{"formula": "CaFe4O6", "sg": "#63", "xc": "r2SCAN+U", "average QTAIM atomic volume of Ca [Å³]": 10.9, "average QTAIM atomic volume of Fe [Å³]": 8.4, "average QTAIM atomic volume of O [Å³]": 12.0}
{"formula": "SrAl", "sg": "Cmcm", "xc": "r²SCAN", "Fermi-level density of states [per eV per atom]": 0.77}